Simulation summary

Calculations on Ge4STeSe2 in No. 6 with DFT-LDA (remark: doubtful: it includes the strain energy of another functional's geometry) yield an excess enthalpy over a mechanical mixture of Pm Ge4SSe3 and Pm Ge4STe3 of 17.16 meV per atom.